First-principles data

Bi₃KO₄I₂ (Amm2) was studied in r2SCAN with spin-orbit coupling, where its r2SCAN spin splitting at the valence band maximum equals 5 meV, its CBM spin splitting (r2SCAN) equals 338 meV, its r²SCAN conduction-band-edge Rashba constant equals 1.90 eV Å, its r²SCAN single-axis weight of the spin polarisation at the bottom of the conduction band equals 56 % and its r2SCAN overall share of conduction-band-edge spins along a single axis equals 51 %.